First-principles data

formula & space group & theory & remark & result \\
\hline
YGeRuO6 & P312 & r²SCAN+rVV10 & - & maximum magnetic moment on an individual atom 1.55 μ_B; volume magnetization μ0M 0.00 T; energy of the lowest non-ferromagnetic order relative to the ferromagnetic state -34.7 meV per magnetic atom \\
Fe2AgGe & P3 & r²SCAN & the magnetic order is undecided & maximum magnetic moment on an individual atom 2.71 μ_B; volume magnetization μ0M 0.86 T; magnitude of the spin polarisation of the Fermi-level density of states 11 %; energy of the lowest non-ferromagnetic order relative to the ferromagnetic state 0.0 meV per magnetic atom \\
ZrTaNb4Mn9Sn5 & I-4 & r²SCAN & - & maximum magnetic moment on an individual atom 3.56 μ_B; volume magnetization μ0M 0.85 T; magnitude of the spin polarisation of the Fermi-level density of states 4 %; energy of the lowest non-ferromagnetic order relative to the ferromagnetic state 64 meV per magnetic atom \\
Ag2IrWO6 & P-1 & r²SCAN & the magnetic order is undecided & maximum magnetic moment on an individual atom 0.18 μ_B; volume magnetization μ0M 0.02 T; magnitude of the spin polarisation of the Fermi-level density of states 33 %; energy of the lowest non-ferromagnetic order relative to the ferromagnetic state -1 meV per magnetic atom \\
SrLaFeMoO6 & P21 & r²SCAN+U & the magnetic order is undecided & maximum magnetic moment on an individual atom 3.51 μ_B; volume magnetization μ0M 0.27 T; energy of the lowest non-ferromagnetic order relative to the ferromagnetic state -34 meV per magnetic atom \\
LiScVO4 & Cmcm & r²SCAN & - & maximum magnetic moment on an individual atom 0.69 μ_B; volume magnetization μ0M 0.00 T; energy of the lowest non-ferromagnetic order relative to the ferromagnetic state -3 meV per magnetic atom \\
WMoO5 & P2_1/c & r²SCAN+rVV10 & - & maximum magnetic moment on an individual atom 0.83 μ_B; volume magnetization μ0M 0.00 T; magnitude of the spin polarisation of the Fermi-level density of states 0.00 %; energy of the lowest non-ferromagnetic order relative to the ferromagnetic state -49 meV per magnetic atom \\
LaCr3 & Cmcm & r²SCAN & - & maximum magnetic moment on an individual atom 3.16 μ_B; volume magnetization μ0M 0.00 T; magnitude of the spin polarisation of the Fermi-level density of states 0.00 % \\